Hf2CoP (No. 38)
functional: DFT (PBEsol)
density: 11.87 g/cm³
mean distance to the nearest neighbour: 2.470 Å
lattice constant a: 3.651 Å
lattice constant b: 3.546 Å
lattice constant c: 9.661 Å
mean distance from the Hf site to its first shell of neighbours: 2.810 Å

SrMgSi (F-43m)
functional: DFT (r2SCAN)
density: 2.705 g/cm³
mean distance to the nearest neighbour: 3.033 Å
mean distance from Mg to its 4 nearest neighbours: 3.033 Å
mean distance from Sr to its 4 nearest neighbours: 3.033 Å